Simulation summary

HSE06-D3(BJ)//r²SCAN+rVV10 gives tetrakis(ethylmethylamido)hafnium adsorbed on a full inhibitor layer of aniline (bound by aniline + OH* → C6H6N* + H2O; 4.2 per nm²), less one molecule per cell, on a-HfO2 (6.7 OH/nm²) (1.19 nm² cell) (remark: not checked against measurements; crowded by its periodic images; one patch of a glass that a learned potential made) an energy of molecular adsorption, with negative values meaning bound of -1.03 eV.